Relaxed structures from a DFT study of these cases:
- (1,3-cyclohexadiene)(methylcyclopentadienyl)iridium adsorbed on bare Ru(0001)
- the reaction Ir(MeCp)(chd) → Ir(chd)* + MeCp* (Ir(MeCp)(chd) = (1,3-cyclohexadiene)(methylcyclopentadienyl)iridium) on bare Ru(0001)
- the reaction Ir(MeCp)(chd) → C12H14Ir* + H* (by C-H scission; Ir(MeCp)(chd) = (1,3-cyclohexadiene)(methylcyclopentadienyl)iridium) on bare Ru(0001)
- the reaction Ir(MeCp)(chd) → Ir(MeCp)* + chd* (Ir(MeCp)(chd) = (1,3-cyclohexadiene)(methylcyclopentadienyl)iridium) on bare Ru(0001)

They can include metastable forms and reference structures, such as a clean host or a free molecule. Learned potentials proposed many of the starting structures, and made any amorphous part.

A slab (C12H15IrRu64), relaxed in r2SCAN+rVV10 with the first 32 atoms held:
92
Lattice="10.788 0 0 -5.394 9.3427 0 0 0 27.5" pbc="T T F"
Ru 0 1.557 6
Ru 2.697 1.557 6
Ru 5.394 1.557 6
Ru 8.091 1.557 6
Ru -1.348 3.893 6
Ru 1.348 3.893 6
Ru 4.045 3.893 6
Ru 6.743 3.893 6
Ru -2.697 6.228 6
Ru 0 6.228 6
Ru 2.697 6.228 6
Ru 5.394 6.228 6
Ru -4.045 8.564 6
Ru -1.348 8.564 6
Ru 1.348 8.564 6
Ru 4.045 8.564 6
Ru 1.348 0.779 8.126
Ru 4.045 0.779 8.126
Ru 6.743 0.779 8.126
Ru 9.44 0.779 8.126
Ru 0 3.114 8.126
Ru 2.697 3.114 8.126
Ru 5.394 3.114 8.126
Ru 8.091 3.114 8.126
Ru -1.348 5.45 8.126
Ru 1.348 5.45 8.126
Ru 4.045 5.45 8.126
Ru 6.743 5.45 8.126
Ru -2.697 7.786 8.126
Ru 0 7.786 8.126
Ru 2.697 7.786 8.126
Ru 5.394 7.786 8.126
Ru -4.044 8.564 10.248
Ru -1.353 8.567 10.246
Ru 1.35 8.567 10.246
Ru 4.039 8.564 10.25
Ru 0 1.557 10.253
Ru 2.697 1.563 10.258
Ru 5.393 1.555 10.259
Ru 8.086 1.564 10.259
Ru -1.348 3.892 10.251
Ru 1.342 3.893 10.253
Ru 4.039 3.9 10.258
Ru 6.745 3.899 10.26
Ru -2.699 6.234 10.251
Ru -0.002 6.23 10.251
Ru 2.696 6.233 10.251
Ru 5.391 6.223 10.258
Ru 1.371 0.789 12.333
Ru 4.069 0.783 12.297
Ru 6.715 0.781 12.298
Ru 9.42 0.794 12.327
Ru 2.708 3.135 12.299
Ru 5.391 3.113 12.305
Ru 8.072 3.139 12.297
Ru -0.009 3.154 12.298
Ru 4.036 5.45 12.304
Ru 6.747 5.449 12.304
Ru -1.351 5.454 12.305
Ru 1.344 5.458 12.303
Ru -2.665 7.758 12.29
Ru -0.004 7.793 12.305
Ru 2.657 7.76 12.293
Ru 5.385 7.767 12.331
C 5.422 9.197 14.223
H 5.372 8.067 14.294
H 8.644 0.366 14.713
C 1.237 0.563 14.667
C 9.682 0.676 14.695
H 2.213 0.106 14.772
H 2.077 3.491 14.949
C 0.846 1.796 15.318
C -0.578 1.89 15.28
H -1.165 2.742 15.591
C 1.793 2.84 15.79
H 2.708 2.393 16.182
Ir -0.039 0.211 16.586
H 1.339 3.467 16.558
H 4.672 6.945 17.449
H 2.905 8.752 17.589
H -3.72 7.754 17.928
C 4.875 7.929 17.854
C 3.889 8.973 17.996
C -4.583 8.379 18.122
C 0.884 0.429 18.481
H 1.88 0.867 18.478
H 8.624 1.367 19.043
C 9.29 0.52 19.22
C -0.07 1.004 19.507
H -0.016 2.094 19.465
H 3.482 9.314 20.075
H 0.255 0.715 20.513

A slab (C12H15IrRu64), relaxed in r2SCAN+rVV10 with the first 32 atoms held:
92
Lattice="10.788 0 0 -5.394 9.3427 0 0 0 27.5" pbc="T T F"
Ru 0 1.557 6
Ru 2.697 1.557 6
Ru 5.394 1.557 6
Ru 8.091 1.557 6
Ru -1.348 3.893 6
Ru 1.348 3.893 6
Ru 4.045 3.893 6
Ru 6.743 3.893 6
Ru -2.697 6.228 6
Ru 0 6.228 6
Ru 2.697 6.228 6
Ru 5.394 6.228 6
Ru -4.045 8.564 6
Ru -1.348 8.564 6
Ru 1.348 8.564 6
Ru 4.045 8.564 6
Ru 1.348 0.779 8.126
Ru 4.045 0.779 8.126
Ru 6.743 0.779 8.126
Ru 9.44 0.779 8.126
Ru 0 3.114 8.126
Ru 2.697 3.114 8.126
Ru 5.394 3.114 8.126
Ru 8.091 3.114 8.126
Ru -1.348 5.45 8.126
Ru 1.348 5.45 8.126
Ru 4.045 5.45 8.126
Ru 6.743 5.45 8.126
Ru -2.697 7.786 8.126
Ru 0 7.786 8.126
Ru 2.697 7.786 8.126
Ru 5.394 7.786 8.126
Ru 2.696 1.557 10.25
Ru 2.695 6.227 10.244
Ru 1.344 8.565 10.248
Ru 4.045 8.565 10.249
Ru 0.001 1.555 10.257
Ru 5.39 1.555 10.254
Ru 8.088 1.554 10.253
Ru -1.349 3.894 10.258
Ru 1.351 3.893 10.258
Ru 4.041 3.896 10.251
Ru 6.738 3.896 10.258
Ru -2.7 6.228 10.256
Ru -0.001 6.232 10.253
Ru 5.389 6.232 10.253
Ru -4.053 8.568 10.262
Ru -1.347 8.568 10.263
Ru 1.323 0.769 12.331
Ru 4.061 0.767 12.327
Ru 6.762 0.778 12.297
Ru 9.416 0.777 12.298
Ru -0.045 3.145 12.285
Ru 2.685 3.116 12.348
Ru 5.431 3.146 12.284
Ru 8.085 3.111 12.304
Ru -1.341 5.444 12.301
Ru 6.728 5.443 12.3
Ru 1.336 5.478 12.297
Ru 4.049 5.477 12.298
Ru -2.703 7.756 12.299
Ru 0.024 7.768 12.297
Ru 2.691 7.786 12.309
Ru 5.361 7.77 12.299
H -2.62 7.555 14.403
C 3.507 2.48 14.642
C 2.052 2.566 14.61
H 4.197 3.312 14.694
H 1.471 3.468 14.74
C 3.873 1.073 14.796
C 1.537 1.219 14.806
H 4.877 0.692 14.924
C 2.649 0.317 14.984
H 0.502 0.971 14.993
C -2.825 8.208 15.284
H -3.815 7.932 15.647
H -2.064 7.923 16.013
Ir 2.834 1.774 16.636
H 4.428 3.8 17.666
C 3.957 2.896 18.045
C 2.55 2.995 18.336
H 1.976 3.912 18.272
H -3.026 8.976 18.339
C 2.831 0.614 18.41
H 5.805 1.883 18.366
C 1.923 1.726 18.537
H 0.849 1.629 18.639
H -0.597 9.181 18.703
C 4.851 2.005 18.882
C 4.177 0.644 19.103
H 5.073 2.5 19.835
H 4.045 0.433 20.171

A slab (C12H15IrRu64), relaxed in r2SCAN+rVV10 with the first 32 atoms held:
92
Lattice="10.788 0 0 -5.394 9.3427 0 0 0 27.5" pbc="T T F"
Ru 0 1.557 6
Ru 2.697 1.557 6
Ru 5.394 1.557 6
Ru 8.091 1.557 6
Ru -1.348 3.893 6
Ru 1.348 3.893 6
Ru 4.045 3.893 6
Ru 6.743 3.893 6
Ru -2.697 6.228 6
Ru 0 6.228 6
Ru 2.697 6.228 6
Ru 5.394 6.228 6
Ru -4.045 8.564 6
Ru -1.348 8.564 6
Ru 1.348 8.564 6
Ru 4.045 8.564 6
Ru 1.348 0.779 8.126
Ru 4.045 0.779 8.126
Ru 6.743 0.779 8.126
Ru 9.44 0.779 8.126
Ru 0 3.114 8.126
Ru 2.697 3.114 8.126
Ru 5.394 3.114 8.126
Ru 8.091 3.114 8.126
Ru -1.348 5.45 8.126
Ru 1.348 5.45 8.126
Ru 4.045 5.45 8.126
Ru 6.743 5.45 8.126
Ru -2.697 7.786 8.126
Ru 0 7.786 8.126
Ru 2.697 7.786 8.126
Ru 5.394 7.786 8.126
Ru 2.698 6.23 10.247
Ru -4.043 8.559 10.248
Ru 4.038 8.569 10.243
Ru -0.001 1.556 10.255
Ru 2.695 1.562 10.261
Ru 5.389 1.557 10.255
Ru 8.092 1.559 10.256
Ru -1.346 3.894 10.256
Ru 1.347 3.893 10.251
Ru 4.04 3.894 10.259
Ru 6.742 3.899 10.256
Ru -2.698 6.23 10.258
Ru -0.001 6.228 10.251
Ru 5.393 6.226 10.254
Ru -1.349 8.567 10.252
Ru 1.348 8.563 10.253
Ru 1.359 0.782 12.322
Ru 4.064 0.797 12.294
Ru 6.741 0.777 12.303
Ru 9.396 0.814 12.293
Ru -0.007 3.125 12.307
Ru 2.701 3.132 12.306
Ru 5.391 3.118 12.305
Ru 8.089 3.119 12.305
Ru -1.346 5.444 12.303
Ru 4.03 5.429 12.298
Ru 6.746 5.429 12.303
Ru 1.35 5.456 12.31
Ru -2.667 7.772 12.305
Ru 0.014 7.786 12.299
Ru 2.66 7.789 12.297
Ru 5.398 7.781 12.338
H 4.684 8.308 13.988
H 1.134 0.807 14.398
H -2.336 8.139 14.521
C 5.645 8.119 14.607
C -4.192 9.173 14.937
H -0.54 3.017 15.065
H 8.13 1.321 15.424
C -2.815 8.713 15.351
H 3.242 0.223 15.52
H 4.796 6.358 15.623
C 5.542 7.143 15.66
C -0.366 3.025 16.146
C 8.673 1.106 16.335
H 0.709 3.085 16.32
Ir 5.081 9.077 16.417
H -0.829 3.935 16.539
H -2.319 6.907 16.46
C -2.939 7.806 16.577
C -0.959 1.819 16.788
C 6.399 7.421 16.781
C 8.402 0.046 17.247
H 2.214 8.664 17.157
H -2.583 8.326 17.47
H 6.204 6.831 17.673
C -0.519 1.199 18.01
C 9.392 0.09 18.277
H 0.301 1.531 18.626
H 4.064 8.764 19.121

A slab (C12H15IrRu64), relaxed in r2SCAN+rVV10 with the first 32 atoms held:
92
Lattice="10.788 0 0 -5.394 9.3427 0 0 0 27.5" pbc="T T F"
Ru 0 1.557 6
Ru 2.697 1.557 6
Ru 5.394 1.557 6
Ru 8.091 1.557 6
Ru -1.348 3.893 6
Ru 1.348 3.893 6
Ru 4.045 3.893 6
Ru 6.743 3.893 6
Ru -2.697 6.228 6
Ru 0 6.228 6
Ru 2.697 6.228 6
Ru 5.394 6.228 6
Ru -4.045 8.564 6
Ru -1.348 8.564 6
Ru 1.348 8.564 6
Ru 4.045 8.564 6
Ru 1.348 0.779 8.126
Ru 4.045 0.779 8.126
Ru 6.743 0.779 8.126
Ru 9.44 0.779 8.126
Ru 0 3.114 8.126
Ru 2.697 3.114 8.126
Ru 5.394 3.114 8.126
Ru 8.091 3.114 8.126
Ru -1.348 5.45 8.126
Ru 1.348 5.45 8.126
Ru 4.045 5.45 8.126
Ru 6.743 5.45 8.126
Ru -2.697 7.786 8.126
Ru 0 7.786 8.126
Ru 2.697 7.786 8.126
Ru 5.394 7.786 8.126
Ru 5.394 1.546 10.238
Ru -0.005 1.552 10.242
Ru 2.681 1.555 10.234
Ru -1.346 3.896 10.235
Ru 1.343 3.895 10.235
Ru 4.02 3.899 10.224
Ru 0.007 6.238 10.232
Ru -1.349 8.556 10.244
Ru 8.083 1.566 10.267
Ru 6.74 3.894 10.253
Ru -2.705 6.214 10.27
Ru 2.693 6.237 10.262
Ru 5.395 6.227 10.266
Ru -4.047 8.559 10.256
Ru 1.346 8.572 10.263
Ru 4.037 8.559 10.265
Ru 9.44 0.744 12.3
Ru 1.381 0.752 12.287
Ru 4.024 0.767 12.29
Ru 6.716 0.793 12.338
Ru 2.71 3.105 12.273
Ru 5.314 3.081 12.263
Ru 1.356 5.454 12.305
Ru 4.013 5.458 12.294
Ru 6.703 5.474 12.342
Ru -2.717 7.798 12.3
Ru -0.006 7.834 12.291
Ru 2.687 7.788 12.303
Ru 5.403 7.768 12.302
Ru -0.006 3.065 12.371
Ru 8.089 3.123 12.435
Ru -1.34 5.473 12.364
Ir 6.533 3.303 14.442
C -0.104 5.1 14.413
C -0.755 2.835 14.458
C -1.996 3.672 14.517
C 0.372 3.72 14.452
C -1.539 5.091 14.47
H 9.325 0.774 14.588
H 0.499 5.94 14.746
H 1.354 3.452 14.825
H -2.111 5.879 14.945
H 0.243 1.012 15.039
H 3.961 4.408 15.002
C -0.747 1.469 15.073
H 4.195 1.87 15.179
H 8.266 3.417 15.479
C 4.791 3.952 15.536
C 4.92 2.536 15.635
H 5.956 5.743 15.733
C 5.926 4.69 16
H 6.383 1.037 16.119
H 9.71 1.524 16.12
C 6.154 2.095 16.213
C 6.589 4.316 17.308
H 7.584 4.766 17.346
C 6.675 2.785 17.458
H 7.705 2.471 17.644
H 6.025 4.759 18.137
H 6.094 2.445 18.323

A slab (C12H15IrRu64), relaxed in r2SCAN+rVV10 with the first 32 atoms held:
92
Lattice="10.788 0 0 -5.394 9.3427 0 0 0 27.5" pbc="T T F"
Ru 0 1.557 6
Ru 2.697 1.557 6
Ru 5.394 1.557 6
Ru 8.091 1.557 6
Ru -1.348 3.893 6
Ru 1.348 3.893 6
Ru 4.045 3.893 6
Ru 6.743 3.893 6
Ru -2.697 6.228 6
Ru 0 6.228 6
Ru 2.697 6.228 6
Ru 5.394 6.228 6
Ru -4.045 8.564 6
Ru -1.348 8.564 6
Ru 1.348 8.564 6
Ru 4.045 8.564 6
Ru 1.348 0.779 8.126
Ru 4.045 0.779 8.126
Ru 6.743 0.779 8.126
Ru 9.44 0.779 8.126
Ru 0 3.114 8.126
Ru 2.697 3.114 8.126
Ru 5.394 3.114 8.126
Ru 8.091 3.114 8.126
Ru -1.348 5.45 8.126
Ru 1.348 5.45 8.126
Ru 4.045 5.45 8.126
Ru 6.743 5.45 8.126
Ru -2.697 7.786 8.126
Ru 0 7.786 8.126
Ru 2.697 7.786 8.126
Ru 5.394 7.786 8.126
Ru -1.35 3.898 10.248
Ru -2.699 6.226 10.246
Ru -4.05 8.568 10.247
Ru 0.001 1.555 10.25
Ru 2.691 1.558 10.251
Ru 5.396 1.556 10.254
Ru 8.09 1.56 10.253
Ru 1.353 3.897 10.257
Ru 4.041 3.888 10.259
Ru 6.735 3.894 10.259
Ru -0.005 6.228 10.251
Ru 2.688 6.231 10.259
Ru 5.395 6.231 10.259
Ru -1.351 8.565 10.251
Ru 1.347 8.569 10.25
Ru 4.041 8.561 10.258
Ru 1.388 0.762 12.293
Ru 4.037 0.777 12.304
Ru 6.709 0.758 12.297
Ru 9.432 0.76 12.328
Ru 0.016 3.123 12.332
Ru 2.699 3.112 12.304
Ru 5.367 3.118 12.299
Ru 8.068 3.135 12.331
Ru -1.344 5.497 12.29
Ru 1.344 5.459 12.304
Ru 4.045 5.455 12.305
Ru 6.724 5.474 12.298
Ru -2.705 7.785 12.305
Ru -0.005 7.788 12.305
Ru 2.683 7.763 12.297
Ru 5.403 7.766 12.297
C -1.228 2.432 14.222
H -0.222 2.953 14.29
H 10.197 0.295 14.717
C 9.412 1.041 14.696
C 8.346 3.132 14.665
H 8.259 4.206 14.766
H 5.39 2.413 14.959
C 8.1 0.901 15.291
C 7.472 2.181 15.323
H 2.261 9.313 15.61
C 6.098 2.486 15.798
H 6.033 3.501 16.193
H 5.781 1.778 16.565
Ir 9.295 2.211 16.584
H 1.124 2.877 17.428
H 0.392 0.459 17.599
C 0.166 2.586 17.842
H -0.737 4.593 17.896
C -0.273 1.22 18.001
C -0.867 3.538 18.105
C 8.666 2.936 18.475
H 7.804 3.599 18.468
H 3.921 9.16 19.07
C 9.736 0.811 19.233
H 7.643 1.355 19.476
C 8.624 1.833 19.511
H -0.368 0.724 20.085
H 8.722 2.267 20.513

A slab (C12H15IrRu64), relaxed in r2SCAN+rVV10 with the first 32 atoms held:
92
Lattice="10.788 0 0 -5.394 9.3427 0 0 0 27.5" pbc="T T F"
Ru 0 1.557 6
Ru 2.697 1.557 6
Ru 5.394 1.557 6
Ru 8.091 1.557 6
Ru -1.348 3.893 6
Ru 1.348 3.893 6
Ru 4.045 3.893 6
Ru 6.743 3.893 6
Ru -2.697 6.228 6
Ru 0 6.228 6
Ru 2.697 6.228 6
Ru 5.394 6.228 6
Ru -4.045 8.564 6
Ru -1.348 8.564 6
Ru 1.348 8.564 6
Ru 4.045 8.564 6
Ru 1.348 0.779 8.126
Ru 4.045 0.779 8.126
Ru 6.743 0.779 8.126
Ru 9.44 0.779 8.126
Ru 0 3.114 8.126
Ru 2.697 3.114 8.126
Ru 5.394 3.114 8.126
Ru 8.091 3.114 8.126
Ru -1.348 5.45 8.126
Ru 1.348 5.45 8.126
Ru 4.045 5.45 8.126
Ru 6.743 5.45 8.126
Ru -2.697 7.786 8.126
Ru 0 7.786 8.126
Ru 2.697 7.786 8.126
Ru 5.394 7.786 8.126
Ru 5.386 1.556 10.248
Ru 4.045 3.884 10.238
Ru -2.696 6.228 10.243
Ru 0.002 6.229 10.242
Ru 5.4 6.232 10.237
Ru -1.35 8.567 10.241
Ru 1.339 8.557 10.249
Ru 4.045 8.557 10.248
Ru -0.012 1.567 10.258
Ru 2.691 1.564 10.263
Ru 8.091 1.554 10.262
Ru -1.345 3.893 10.264
Ru 1.352 3.897 10.25
Ru 6.741 3.891 10.255
Ru 2.685 6.235 10.255
Ru -4.053 8.569 10.271
Ru 1.297 0.812 12.328
Ru 4.058 0.802 12.348
Ru 6.778 0.787 12.288
Ru 9.411 0.759 12.3
Ru 5.396 3.137 12.292
Ru 8.09 3.12 12.299
Ru 0.001 3.156 12.299
Ru 2.704 3.157 12.296
Ru -1.331 5.414 12.3
Ru 4.169 5.375 12.302
Ru 6.725 5.426 12.289
Ru -2.729 7.772 12.304
Ru 5.357 7.764 12.299
Ru 1.264 5.383 12.362
Ru -0.022 7.81 12.371
Ru 2.702 7.914 12.369
Ir 2.827 6.215 14.213
H 0.911 0.868 14.319
C -1.181 7.372 14.427
C -2.541 7.894 14.447
C 4.336 0.367 14.515
C -0.263 8.472 14.48
C -2.439 9.339 14.516
H -0.935 6.356 14.719
H -3.365 7.355 14.901
H 0.737 8.405 14.883
C 1.837 0.868 14.966
H 4.695 1.287 14.96
H 2.145 1.905 15.094
H 3.747 3.962 15.713
H 1.265 4.369 15.748
H 5.229 5.999 15.71
H 4.065 8.242 15.789
H 1.43 0.485 15.911
C 3.331 4.94 15.924
C 4.168 6.094 15.913
C 1.93 5.203 15.951
C 3.481 7.346 15.975
H 0.396 6.585 16.499
H 1.786 8.419 16.728
C 1.379 6.279 16.86
C 2.325 7.492 16.939
H 1.217 5.85 17.857
H 2.724 7.6 17.955

A slab (C12H15IrRu64), relaxed in r2SCAN+rVV10 with the first 32 atoms held:
92
Lattice="10.788 0 0 -5.394 9.3427 0 0 0 27.5" pbc="T T F"
Ru 0 1.557 6
Ru 2.697 1.557 6
Ru 5.394 1.557 6
Ru 8.091 1.557 6
Ru -1.348 3.893 6
Ru 1.348 3.893 6
Ru 4.045 3.893 6
Ru 6.743 3.893 6
Ru -2.697 6.228 6
Ru 0 6.228 6
Ru 2.697 6.228 6
Ru 5.394 6.228 6
Ru -4.045 8.564 6
Ru -1.348 8.564 6
Ru 1.348 8.564 6
Ru 4.045 8.564 6
Ru 1.348 0.779 8.126
Ru 4.045 0.779 8.126
Ru 6.743 0.779 8.126
Ru 9.44 0.779 8.126
Ru 0 3.114 8.126
Ru 2.697 3.114 8.126
Ru 5.394 3.114 8.126
Ru 8.091 3.114 8.126
Ru -1.348 5.45 8.126
Ru 1.348 5.45 8.126
Ru 4.045 5.45 8.126
Ru 6.743 5.45 8.126
Ru -2.697 7.786 8.126
Ru 0 7.786 8.126
Ru 2.697 7.786 8.126
Ru 5.394 7.786 8.126
Ru -1.355 3.901 10.242
Ru 1.346 3.891 10.23
Ru 4.039 3.881 10.24
Ru 6.737 3.891 10.244
Ru -2.698 6.227 10.247
Ru 5.394 6.239 10.248
Ru -4.047 8.565 10.249
Ru -1.352 8.57 10.248
Ru -0.004 1.546 10.254
Ru 2.689 1.566 10.251
Ru 5.387 1.557 10.261
Ru 8.092 1.563 10.254
Ru -0.007 6.223 10.265
Ru 2.685 6.232 10.253
Ru 1.348 8.562 10.257
Ru 4.05 8.563 10.273
Ru 1.362 0.82 12.291
Ru 4.04 0.775 12.3
Ru 6.741 0.78 12.302
Ru 9.412 0.806 12.3
Ru -0.008 3.093 12.3
Ru 2.656 3.116 12.292
Ru 5.391 3.091 12.301
Ru 8.137 3.115 12.29
Ru 1.408 5.385 12.347
Ru 3.999 5.436 12.312
Ru -2.695 7.82 12.31
Ru 2.673 7.813 12.309
Ru -0.01 7.935 12.336
Ru -1.388 5.4 12.354
Ru 6.734 5.404 12.371
Ru 5.381 7.813 12.369
H 3.499 5.392 14.091
Ir 0.131 6.338 14.231
C -4.005 7.065 14.311
C 5.722 4.838 14.372
H -3.078 7.657 14.438
C 6.906 5.635 14.466
C 5.52 7.718 14.529
H 5.84 3.785 14.645
H -2.939 5.199 14.773
C 4.411 5.453 14.796
H 5.588 8.755 14.856
H 3.531 7.361 15.236
C 4.513 6.891 15.293
H 5.099 0.384 15.429
H 3.992 4.798 15.569
H -1.926 9.108 15.663
H 1.824 8.059 15.974
C 1.022 7.342 16.052
C -0.363 7.687 16.067
C -0.908 9.072 16.053
H 2.061 5.358 16.221
C 1.145 5.921 16.175
H -2.166 6.399 16.245
C -1.092 6.471 16.184
H -0.427 4.335 16.34
C -0.173 5.379 16.253
H 4.809 6.872 16.355
H 4.472 0.138 17.069

A slab (C12H15IrRu64), relaxed in r2SCAN+rVV10 with the first 32 atoms held:
92
Lattice="10.788 0 0 -5.394 9.3427 0 0 0 27.5" pbc="T T F"
Ru 0 1.557 6
Ru 2.697 1.557 6
Ru 5.394 1.557 6
Ru 8.091 1.557 6
Ru -1.348 3.893 6
Ru 1.348 3.893 6
Ru 4.045 3.893 6
Ru 6.743 3.893 6
Ru -2.697 6.228 6
Ru 0 6.228 6
Ru 2.697 6.228 6
Ru 5.394 6.228 6
Ru -4.045 8.564 6
Ru -1.348 8.564 6
Ru 1.348 8.564 6
Ru 4.045 8.564 6
Ru 1.348 0.779 8.126
Ru 4.045 0.779 8.126
Ru 6.743 0.779 8.126
Ru 9.44 0.779 8.126
Ru 0 3.114 8.126
Ru 2.697 3.114 8.126
Ru 5.394 3.114 8.126
Ru 8.091 3.114 8.126
Ru -1.348 5.45 8.126
Ru 1.348 5.45 8.126
Ru 4.045 5.45 8.126
Ru 6.743 5.45 8.126
Ru -2.697 7.786 8.126
Ru 0 7.786 8.126
Ru 2.697 7.786 8.126
Ru 5.394 7.786 8.126
Ru -1.356 3.901 10.231
Ru 4.043 3.88 10.202
Ru -2.703 6.223 10.247
Ru 2.696 6.233 10.234
Ru 5.398 6.225 10.239
Ru 1.332 8.572 10.232
Ru 0.003 1.558 10.252
Ru 2.693 1.551 10.255
Ru 5.393 1.563 10.258
Ru 8.09 1.568 10.271
Ru 1.359 3.91 10.265
Ru 6.748 3.905 10.254
Ru -0.001 6.22 10.266
Ru -4.056 8.566 10.261
Ru -1.35 8.567 10.261
Ru 4.043 8.578 10.258
Ru 1.348 0.808 12.294
Ru 4.033 0.794 12.292
Ru 6.759 0.779 12.32
Ru 9.447 0.806 12.299
Ru 0.014 3.088 12.286
Ru 2.706 3.07 12.29
Ru 5.36 3.132 12.311
Ru 8.118 3.128 12.317
Ru 4.114 5.383 12.253
Ru -2.709 7.816 12.288
Ru 0.034 7.805 12.337
Ru 5.339 7.763 12.334
Ru 2.69 7.935 12.288
Ru 1.353 5.416 12.422
Ru -1.34 5.46 12.364
Ru 6.742 5.464 12.437
H 6.74 2.31 13.366
C -0.227 6.018 13.995
Ir 3.239 6.48 14.264
C 6.482 6.712 14.418
H -3.462 7.408 14.485
C 0.118 7.37 14.517
C 0.729 5.082 14.561
C 6.769 5.337 14.648
H -1.775 8.46 14.628
H 0.534 4.017 14.667
H 4.951 4.145 14.715
H 7.806 5.112 14.883
C 5.205 7.311 14.875
H 5.186 8.4 14.87
C -0.878 8.271 15.225
C 1.342 7.177 15.329
C 5.734 4.517 15.392
H -0.428 9.248 15.423
C 1.624 5.784 15.489
H 6.211 3.635 15.826
C 4.47 6.65 15.947
H 1.651 7.938 16.037
H -1.189 7.833 16.183
H 2.016 5.331 16.393
C 5.049 5.357 16.482
H 4.059 7.312 16.711
H 4.275 4.76 16.973
H 5.786 5.609 17.259

A slab (C12H15IrRu64), relaxed in r2SCAN+rVV10 with the first 32 atoms held:
92
Lattice="10.788 0 0 -5.394 9.3427 0 0 0 27.5" pbc="T T F"
Ru 0 1.557 6
Ru 2.697 1.557 6
Ru 5.394 1.557 6
Ru 8.091 1.557 6
Ru -1.348 3.893 6
Ru 1.348 3.893 6
Ru 4.045 3.893 6
Ru 6.743 3.893 6
Ru -2.697 6.228 6
Ru 0 6.228 6
Ru 2.697 6.228 6
Ru 5.394 6.228 6
Ru -4.045 8.564 6
Ru -1.348 8.564 6
Ru 1.348 8.564 6
Ru 4.045 8.564 6
Ru 1.348 0.779 8.126
Ru 4.045 0.779 8.126
Ru 6.743 0.779 8.126
Ru 9.44 0.779 8.126
Ru 0 3.114 8.126
Ru 2.697 3.114 8.126
Ru 5.394 3.114 8.126
Ru 8.091 3.114 8.126
Ru -1.348 5.45 8.126
Ru 1.348 5.45 8.126
Ru 4.045 5.45 8.126
Ru 6.743 5.45 8.126
Ru -2.697 7.786 8.126
Ru 0 7.786 8.126
Ru 2.697 7.786 8.126
Ru 5.394 7.786 8.126
Ru 0.007 1.562 10.246
Ru -1.35 3.89 10.248
Ru 1.342 3.867 10.219
Ru 4.046 3.911 10.24
Ru 6.741 3.894 10.247
Ru -4.053 8.577 10.244
Ru 4.054 8.56 10.226
Ru 2.703 1.547 10.261
Ru 5.398 1.556 10.256
Ru 8.085 1.567 10.252
Ru -2.687 6.231 10.26
Ru -0.01 6.234 10.256
Ru 2.695 6.232 10.258
Ru 5.364 6.223 10.25
Ru -1.34 8.555 10.261
Ru 1.34 8.569 10.27
Ru 1.323 0.784 12.292
Ru 4.049 0.789 12.295
Ru 6.768 0.819 12.297
Ru 9.435 0.767 12.29
Ru 0.008 3.116 12.278
Ru 2.67 3.101 12.296
Ru 5.399 3.118 12.335
Ru 8.093 3.111 12.289
Ru 1.3 5.367 12.273
Ru 6.736 5.469 12.27
Ru -2.729 7.787 12.324
Ru 5.405 7.82 12.274
Ru 2.728 7.935 12.312
Ru -1.322 5.419 12.366
Ru 4.065 5.443 12.515
Ru 0.032 7.831 12.506
C -1.495 7.232 14.161
H -2.578 7.585 14.245
H 5.421 3.432 14.276
C 4.503 4.105 14.264
Ir 1.987 6.546 14.324
H 3.824 0.634 14.431
H 2.396 3.439 14.412
C 4.876 5.478 14.497
C -1.173 5.851 14.54
H 5.945 5.724 14.572
C -0.476 8.129 14.68
H -1.948 5.156 14.856
C 3.329 3.501 15.023
C 4.606 0.189 15.084
H 5.486 0.837 15.069
C 3.949 6.352 15.22
H 3.568 2.477 15.3
C 0.038 5.939 15.359
H 4.296 7.369 15.388
C 0.421 7.316 15.512
H 4.169 0.216 16.094
H 0.299 5.152 16.053
C 2.943 5.786 16.069
C 2.976 4.295 16.284
H 0.873 7.73 16.41
H 2.029 3.927 16.689
H 2.65 6.365 16.944
H 3.74 4.079 17.046
